DFT results

formula	space group	system	theory	remark	result
Sc<sub>5</sub>MnCu<sub>4</sub> intermetallic	P4/mmm	(110) facet, 9.0 Å thick	MACE-MPA-0 (machine-learned potential)	-	surface energy 1.1 J m-2
Hg<sub>3</sub>STe<sub>2</sub>(010) slab	Imm2	20.1 Å thick	Stillinger-Weber (force field)	-	surface energy 0.4 J m-2
Sc<sub>2</sub>CoAl<sub>8</sub> intermetallic	P4/mmm	Nb<sub>Sc</sub>, 1 out of 8	optB86b-vdW	doubtful: it includes the strain energy of another functional's geometry	substitutional energy 0.7 eV
selenium(111) slab	Pm-3m	12.9 Å thick	DFT (LDA)	doubtful	density of states N(E) averaged over approximately E<sub>F</sub> ± 0.2 eV 0.439 states/eV per atom
Y2Mg3SiGe	P-1	-	r2SCAN-L	-	theoretical bandgap energy 0.0 eV
CoPd<sub>2</sub> intermetallic	C2/m	(001) facet, 11.9 Å thick	EAM (force field)	-	surface energy 1.6 J m-2
Ni<sub>2</sub>CuSn intermetallic	P4/mmm	-	DFT-HSE06	-	density of states N(E) averaged over approximately E<sub>F</sub> ± 0.4 eV 0.329 states/eV per atom
ordered ScSe<sub>0.5</sub>S<sub>0.5</sub>(11-20) slab	P6<sub>3</sub>/mmc	3.7 Å thick	DFT (LDA)	-	density of states N(E) averaged over approximately E<sub>F</sub> ± 0.4 eV 0.707 states/eV per atom
calcium rhodium silicide (CaRh<sub>2</sub>Si<sub>2</sub>)	I4/mmm	-	optB88-vdW	-	density of states N(E) averaged over approximately E<sub>F</sub> ± 0.4 eV 0.350 states/eV per atom
yttrium orthoaluminate	Pnma	Hg<sub>Al</sub>, 1 out of 8	BEEF-vdW	-	net spin magnetisation per cell 1 μ_B; largest single-site spin moment (m<sub>max</sub>) 0.228 μ_B
nickel vanadium fluoride (NiV<sub>2</sub>F<sub>12</sub>)	P-1	v<sub>V</sub><sup>0</sup>, simulation box of 45 atoms	DD-r2SCANH	doubtful	theoretical maximum gap around the Fermi energy 2.373 eV
Ag<sub>5</sub>PS<sub>4</sub>Cl<sub>2</sub>	Cm	Ag<sub>i</sub><sup>0</sup>, relative to the pure elements, supercell of 36 atoms	DFT-PBEsol	-	E<sub>f</sub> 1.7 eV
Cu7Al	Fm-3m	Pb substituting for Al, 1 in 4	r2SCAN+SOC	-	density of states N(E) averaged over approximately E<sub>F</sub> ± 0.4 eV 0.277 states/eV per atom
PtSe4	-	Pd substituting for Pt in a sheet, 1 in 4	DFT-r2SCAN	-	unit cell dimension a 5.007 angstrom; cell length b 7.012 angstrom; geometric thickness (center to center of the outermost atoms) 3.832 angstrom; average bond length at the dopant site (6 nearest neighbors) 2.546 angstrom; relative change in area per atom 0.644 %
zirconium sulfide (Zr<sub>2</sub>S)	P6<sub>3</sub>/mmc	Mo<sub>Zr</sub>, 1 out of 16	DFT-r2SCAN	-	substitutional energy 2.3 eV
Ca<sub>4</sub>MgGa<sub>3</sub> intermetallic	P4/mmm	-	DFT (LDA)	-	density of states N(E) averaged over approximately E<sub>F</sub> ± 0.4 eV 0.502 states/eV per atom
Zr4AuGe	P4/mcc	(101) surface, 8.4 Å film	HSEsol	doubtful: it includes the strain energy of another functional's geometry	surface energy 1.9 J m-2
Ba<sub>2</sub>Pt<sub>6</sub>BSb	R-3m	V<sub>Pt</sub><sup>0</sup>, relative to the pure elements, supercell of 30 atoms	r2SCAN+SOC	doubtful: it includes the strain energy of another functional's geometry	E<sub>f</sub> 0.6 eV
Eu<sub>2</sub>PBr	R-3m	-	DFT-PBEsol	-	theoretical bandgap energy 0.0 eV
CoPt3	Pmmm	Zn substituting for Pt (next to 4 Co and 8 Pt), 8.33% Zn	PBEsol+DMFT	-	largest long-lived d-shell local moment in the paramagnetic state 1.487 μ_B; largest instantaneous d-shell magnetic moment 1.864 μ_B
Hf<sub>4</sub>MoC<sub>3</sub>N<sub>2</sub>	R-3m	V<sub>C</sub><sup>0</sup> (next to 6 Hf), simulation box of 30 atoms	DFT-r2SCAN	-	mean radial displacement of the defect's first coordination shell (positive outward) 0.089 angstrom; max. displacement of host atoms 0.093 angstrom
CoPt<sub>2</sub>Cu intermetallic	R-3m	-	DFT-PBEsol	-	lowest q = 0 optical phonon frequency ν<sub>opt</sub> (minus sign if imaginary) 61.65 cm⁻¹
magnesium tantalum nitride (MgTaN<sub>2</sub>)	I4<sub>1</sub>/amd	-	DFT-HSE06	-	density of states N(E) averaged over approximately E<sub>F</sub> ± 0.4 eV 0.154 states/eV per atom
La<sub>2</sub>Ni<sub>3</sub>Pd<sub>2</sub>Au<sub>2</sub> intermetallic	Fmm2	-	DFT-PBEsol	-	heat of formation -0.5 eV per atom
TaRh<sub>3</sub> intermetallic	P6<sub>3</sub>/mmc	(0001) facet, 6.6 Å thick	DFT-HSE06	-	density of states N(E) averaged over approximately E<sub>F</sub> ± 0.2 eV 0.630 states/eV per atom
Pt<sub>3</sub>In<sub>2</sub> intermetallic	P6<sub>3</sub>/mmc	-	vdW-DF-C09	doubtful	density of states N(E) averaged over approximately E<sub>F</sub> ± 0.4 eV 0.223 states/eV per atom
yttrium indium gallium oxide (Y<sub>4</sub>InGaO)	Pm	-	GAM	doubtful: it includes the strain energy of another functional's geometry	heat of formation -0.9 eV per atom
barium indium germanide (Ba<sub>3</sub>In<sub>2</sub>Ge<sub>4</sub>)	C2/m	-	DFT-r2SCAN	-	unit cell dimension a 13.40 angstrom; cell length b 4.449 angstrom; cell length c 9.478 angstrom
beta-PtO2	Pnnm	(001) surface, 6.3 Å film	DFT-HSE06	doubtful	electron affinity χ 5.7 eV
calcium yttrium scandium selenide (CaYSc<sub>2</sub>Se<sub>4</sub>)	P2/m	Sr<sub>Ca</sub>, 1 out of 4	DFT-PBEsol	-	substitutional energy 0.2 eV
Hf<sub>3</sub>Fe<sub>2</sub>Cu intermetallic	P4/mmm	-	DFT-r2SCAN	-	heat of formation -0.1 eV per atom
Pd<sub>4</sub>Au intermetallic	Immm	(001) facet, 13.9 Å thick	DFT-HSE06	-	vacuum work function 5.1 eV